{"formula": "IrNi2PtSi4", "sg": "Pm", "xc": "PET-OMat-S (machine-learned potential)", "VRH shear modulus G [GPa]": 84.05, "VRH Young's modulus [GPa]": 217.9, "VRH Poisson's ratio": 0.296, "longitudinal wave velocity of the polycrystalline aggregate [km/s]": 5.537, "transverse sound velocity vt of the polycrystalline aggregate [km/s]": 2.980, "elastic-constant Debye temperature TD [K]": 415.6}
{"formula": "GeScBiTe4", "sg": "I-4m2", "case": "+2% uniaxial strain along [001]", "xc": "PET-MAD-S 1.6 (machine-learned potential)", "energy relative to the unstrained structure [meV atom⁻¹]": 3.188, "stress along the uniaxial loading direction (positive for tension) [GPa]": 1.516}
{"formula": "Co3Ni3PtW", "sg": "P-4m2", "case": "uniaxial strain ε = +1% along [110]", "xc": "r²SCAN", "magnetic moment per atom [μB/atom]": 0.60}
{"formula": "ZrTaNb4N6", "sg": "C2/m", "case": "at 7.5 GPa", "xc": "r²SCAN", "cell volume per atom [Å³/atom]": 10.7}
{"formula": "AsIn6P5", "sg": "C222", "xc": "HSE06@PBE", "calculated Eg (direct) [eV]": 1.156}
{"formula": "Co2CuW", "sg": "P3m1", "xc": "PBE", "magnetic moment per atom [μB/atom]": 0.61}
{"formula": "CaF6MgRb2", "sg": "Fm-3m", "xc": "LAK", "calculated VBM–CBM gap [eV]": 7.51}
{"formula": "cubic PbHfO3", "sg": "Pm-3m", "case": "started as Pm-3m", "xc": "LDA", "ΔEf [eV per atom]": -2.79}
{"formula": "HfO6Pb2Zr", "sg": "Cm", "xc": "vdW-DF2", "cell volume per atom [Å³/atom]": 15.6}
{"formula": "CoNiTe2", "sg": "P-3m1", "xc": "PBEsol", "remark": "without LO-TO splitting", "highest phonon wavenumber at q = 0 (without LO–TO splitting) [1/cm]": 241}
{"formula": "Pb3ZrTi2O9", "sg": "Pmm2", "case": "+2% biaxial strain in the (001) plane, other dimensions held", "xc": "PBEsol", "energy relative to the unstrained structure [meV atom⁻¹]": 9.998, "average in-plane stress (σxx + σyy)/2 (tensile > 0) [GPa]": 5.698}
{"formula": "GaBNAs", "sg": "P-6m2", "xc": "PET-MAD-S 1.6+D3(BJ) (machine-learned potential)", "VRH shear modulus G [GPa]": 40.41, "VRH Young's modulus [GPa]": 102.5, "C11 [GPa]": 400.8, "C12 [GPa]": 148.5, "C13 [GPa]": -1.88, "C33 [GPa]": 26.10}
{"formula": "AsGaInP", "sg": "Pc", "case": "ordered P1 structure with 50% unlike-atom pairs", "xc": "PBE+D3", "remark": "doubtful: it includes the strain energy of another functional's geometry", "E − E(I212121 ordering) [meV atom⁻¹]": -5.897}
{"formula": "BaCaO6Ru2", "sg": "Amm2", "xc": "revTPSS", "magnetic moment per atom [μB/atom]": 0.39}
{"formula": "BaS2Sn", "sg": "P21/c", "xc": "PBEsol", "hole eff. mass (directional harmonic avg.) [m_e]": 0.401}
{"formula": "C3Si2Ta", "sg": "I-4m2", "xc": "PET-OMat-S (machine-learned potential)", "cell volume per atom [Å³/atom]": 11.7}